[RPBE//rev-vdW-DF2] adsorbed Pt(PF₃)₂ on Pt(111) (remark: the same calculation in rev-vdW-DF2 missed its lab check; some starts fell apart, so it may be short-lived): formation energy relative to Pt(s), HF(g), PH₃(g) and H₂(g) = -3.66 eV